First-principles data

[r²SCAN] MoLiN₂ (R3m) (remark: the magnetic order is undecided): maximum atomic magnetic moment μ_max = 0.10 μB, μ_0M_s = 0.08 T, magnitude of the spin polarization at the Fermi level = 29 %, energy of the lowest non-ferromagnetic order relative to the ferromagnetic state = 3 meV per magnetic atom